La₈RuRh₃ in C222, no. 21 by r2SCAN meta-GGA => number of electrons in occupied 4d states per Rh atom 8.3, Rh 4d-band center vs. EF (occupied states) -2.81 eV